Simulation summary

According to r2SCAN+D4, the Al(Si) defect (site 1 of 2) in hR6-CaSi2 (dopant: Al, 25%) has a density of electronic states g(E) within roughly 0.4 eV on either side of the Fermi level of 0.245 states/eV per atom.
At the LDA level, Ti2CN (space group R-3m) shows a density of electronic states g(E) within roughly 0.4 eV on either side of the Fermi level of 0.319 states/eV per atom.
At the r2SCAN+rVV10 level, the Sc(Ti) defect in TiMoS4 (space group P-6m2) (1 out of 4) shows a density of electronic states g(E) within roughly 0.4 eV on either side of the Fermi level of 0.160 states/eV per atom.
According to PBEsol, the neutral H(i) defect in BeNi (space group P4/mmm) (32-atom supercell at -0.8% (001) epitaxial strain) has a density of electronic states g(E) within roughly 0.4 eV on either side of the Fermi level of 0.388 states/eV per atom.
At the PBEsol level, the neutral Ti(V) defect in TiVGe4 (space group F222) (36-atom supercell) shows a density of electronic states g(E) within roughly 0.4 eV on either side of the Fermi level of 0.428 states/eV per atom.
According to PBEsol, Cl substituting for O (site 3 of 3) in TiV3O8 (space group Cmmm) (1 in 16) has a density of electronic states g(E) within roughly 0.4 eV on either side of the Fermi level of 0.430 states/eV per atom, a near-EF spin polarization of 66.37 %, a total spin magnetic moment of the cell of 6.826 μ_B and a largest single-site spin moment (m_max) of 0.937 μ_B.
According to LDA, the neutral Va(Y) defect (3-fold site) in Sr2Y2CP2 (space group P-6m2) (28-atom supercell) has a density of electronic states g(E) within roughly 0.4 eV on either side of the Fermi level of 0.417 states/eV per atom.
At the PBE level, ordered PtGe0.25Si0.75 (space group P21/m) shows a density of electronic states g(E) within roughly 0.4 eV on either side of the Fermi level of 0.263 states/eV per atom.
At the r2SCAN level, PtZnGa2Al2 (space group R3m) shows a density of electronic states g(E) within roughly 0.4 eV on either side of the Fermi level of 0.308 states/eV per atom.
According to MS2, cubic Laves phase YAl2 (remark: doubtful) has a density of electronic states g(E) within roughly 0.4 eV on either side of the Fermi level of 0.459 states/eV per atom.
At the PBE level, the neutral Va(Co) defect in Co2ZrSi2 (space group I4/mmm) (25-atom supercell) shows a density of electronic states g(E) within roughly 0.4 eV on either side of the Fermi level of 0.572 states/eV per atom.
According to PBEsol, the P(S) defect in a sheet of TaS2 (1 out of 24) has a density of electronic states g(E) within roughly 0.4 eV on either side of the Fermi level of 0.430 states/eV per atom.
At the PBEsol level, the Sn(Al) defect in GaAlPSb (space group R3m) (1 out of 7) shows a density of electronic states g(E) within roughly 0.4 eV on either side of the Fermi level of 0.131 states/eV per atom.
At the LDA level, MnNbBr6 (space group P-31m) (remark: doubtful) shows a density of electronic states g(E) within roughly 0.4 eV on either side of the Fermi level of 0.397 states/eV per atom and a near-EF spin polarization of -31.11 %.
At the PBE level, the Ni(Cu) defect in InCu3O2 (space group R-3m) (1 out of 12) shows a density of electronic states g(E) within roughly 0.4 eV on either side of the Fermi level of 0.208 states/eV per atom.
At the PBE level, the B(N) defect in Hf3CN2 (space group P-3m1) (1 out of 8) shows a density of electronic states g(E) within roughly 0.4 eV on either side of the Fermi level of 0.223 states/eV per atom.
According to PBEsol, a neutral Th interstitial in ThCr2Si2 (space group I4/mmm) (25-atom cell) has a density of electronic states g(E) within roughly 0.4 eV on either side of the Fermi level of 0.893 states/eV per atom, a total spin magnetic moment of the cell of 0.000 μ_B and a largest single-site spin moment (m_max) of 0.000 μ_B.
According to LDA, Ag2As2S3Te2Se (space group Cm) has a density of electronic states g(E) within roughly 0.4 eV on either side of the Fermi level of 0.277 states/eV per atom.
At the PBEsol level, W substituting for Ta in TaNb2C3 (space group P2/m) (1 in 4) shows a density of electronic states g(E) within roughly 0.4 eV on either side of the Fermi level of 0.347 states/eV per atom.
At the PBEsol level, the Na(Hf) defect (next to 6 Hf, 2 Nb and 4 Sc) in ScHf2Nb (space group Pmm2) (dopant: Na, 25%) shows a density of electronic states g(E) within roughly 0.4 eV on either side of the Fermi level of 1.050 states/eV per atom.
According to r2SCAN+rVV10, NbWTe4 (space group P-6m2) has a density of electronic states g(E) within roughly 0.4 eV on either side of the Fermi level of 0.439 states/eV per atom.
According to r2SCAN, AlNbCSi (space group R3m) has a density of electronic states g(E) within roughly 0.4 eV on either side of the Fermi level of 0.275 states/eV per atom.
At the PBEsol level, Nb2Cd3Sb4 (space group P-43m) shows a density of electronic states g(E) within roughly 0.4 eV on either side of the Fermi level of 0.678 states/eV per atom.
At the PBE+D4 level, In2GaAlSb4 (space group P3m1) (remark: doubtful) shows a density of electronic states g(E) within roughly 0.4 eV on either side of the Fermi level of 0.046 states/eV per atom.